IrPtW2 (Pmmm); r²SCAN; electron-phonon coupling constant λ: 0.643; electrons' mean free path at 300 K: 7.101 nm
Ta2HfAsP2 (Amm2), on the lattice of Ta2NbAsP2; r²SCAN; electron-phonon coupling constant λ: 0.433; electrons' mean free path at 300 K: 3.850 nm
Ir3V (Pm-3m); r²SCAN; electron-phonon coupling constant λ: 0.291; electrons' mean free path at 300 K: 11.46 nm
AgAuZn2 (Fm-3m), at the lattice parameters of ScAgZn2; GGA-PBEsol; electron-phonon coupling constant λ: 0.614; electrons' mean free path at 300 K: 9.573 nm
CuPt (Cmcm); r²SCAN; electron-phonon coupling constant λ: 0.289; electrons' mean free path at 300 K: 10.48 nm
Ge3Mo2Si (Cm); r²SCAN (remark: doubtful); electron-phonon coupling constant λ: 0.094; electrons' mean free path at 300 K: 28.73 nm
Al3Ir (Pm-3n); r²SCAN; electron-phonon coupling constant λ: 0.164; electrons' mean free path at 300 K: 26.98 nm
Nb6MoPt (Pm-3); r²SCAN; electron-phonon coupling constant λ: 0.784; electrons' mean free path at 300 K: 2.237 nm
rock-salt tantalum monocarbide (Fm-3m), [110] axis strained uniaxially by +3%; r²SCAN (remark: doubtful); electron-phonon coupling constant λ: 1.097; electrons' mean free path at 300 K: 3.217 nm; vs lab value: unstrained TaC (Fm-3m): electron–phonon coupling constant 0.62
C2HfTi (Pmmn); r²SCAN; electron-phonon coupling constant λ: 0.224; electrons' mean free path at 300 K: 18.91 nm
molybdenum diphosphide (MoP2) (Cmc21), +6.75% [001]/[010] shear strain; r²SCAN (remark: doubtful); electron-phonon coupling constant λ: 0.180; electrons' mean free path at 300 K: 15.26 nm
PtAgCu2 (P2/m); r²SCAN; electron-phonon coupling constant λ: 0.147; electrons' mean free path at 300 K: 27.97 nm
CuMoRuW (Pmm2); r²SCAN; electron-phonon coupling constant λ: 0.871; electrons' mean free path at 300 K: 3.266 nm
AuZn2Zr (Fm-3m); GGA-PBEsol (remark: doubtful: two programs disagree under PBEsol); electron-phonon coupling constant λ: 0.842
Ru3W (Pmmn); r²SCAN; electron-phonon coupling constant λ: 0.721; electrons' mean free path at 300 K: 3.247 nm
Ca2Ga2In (Immm); r²SCAN; electron-phonon coupling constant λ: 0.650; electrons' mean free path at 300 K: 5.292 nm